Computed values

At the r²SCAN with HSE06's shift level, amorphous As48In17Se35 (remark: a learned potential made the glass) shows a refractive index at 1550 nm of 3.449.
According to r²SCAN+rVV10, amorphous 37.9In2O3-57.1SnO2-5Ga2O3 (mol%) (remark: a learned potential made the glass) has a density of 6.616 g/cm³, a Young's modulus of 116 GPa, a mean coordination of the cations of 5.69, a mean bond length of 2.110 Å and a formation energy of -1.78 eV/atom.
According to r²SCAN with HSE06's shift, amorphous Sb27In19Se54 (remark: a learned potential made the glass) has a refractive index at 1550 nm of 3.689.
According to r²SCAN, amorphous 70.1SiO2-22.7B2O3-7.1La2O3 (mol%) (remark: a learned potential made the glass) has a static dielectric constant of 5.21.
According to r²SCAN with HSE06's shift, amorphous 17.6Ga2O3-34.1ZnO-28.2HfO2-20SiO2 (mol%) (remark: a learned potential made the glass) has a calculated Tauc gap of 4.27 eV and a refractive index at 633 nm of 1.881.
According to r²SCAN+rVV10, amorphous As31Sb29Se40 (remark: a learned potential made the glass) has a density of 5.100 g/cm³, a Young's modulus of 20.0 GPa, a mean coordination of 2.65, a mean bond length of 2.592 Å and a formation energy of -0.0556 eV/atom.
At the r²SCAN with HSE06's shift level, amorphous 82GeO2-18HfO2 (mol%) (remark: a learned potential made the glass) shows a calculated Tauc gap of 4.76 eV and a refractive index at 633 nm of 1.745.
At the r²SCAN level, amorphous Fe63P22Ga15 (remark: a learned potential made the glass) shows a density of 7.089 g/cm³, a mean coordination of 11.7, a mean bond length of 2.571 Å and a formation energy of -0.117 eV/atom.
At the r²SCAN level, amorphous Si57Ca43 oxynitride with 54% N (remark: a learned potential made the glass) shows a static dielectric constant of 11.1.
At the r²SCAN level, amorphous 48.8La2O3-45ZrO2-6.2Al2O3 (mol%) (remark: a learned potential made the glass) shows a static dielectric constant of 24.0.
At the r²SCAN+rVV10 level, amorphous 60Ta2O5-40La2O3 (mol%) (remark: a learned potential made the glass) shows a density of 7.353 g/cm³, a Young's modulus of 90.4 GPa, a mean coordination of the cations of 6.52, a mean bond length of 2.225 Å and a formation energy of -3.37 eV/atom.
At the r²SCAN+rVV10 level, amorphous Sb40S32Se28 (remark: a learned potential made the glass) shows a density of 4.621 g/cm³, a Young's modulus of 19.2 GPa, a mean coordination of 2.48, a mean bond length of 2.560 Å and a formation energy of -0.210 eV/atom.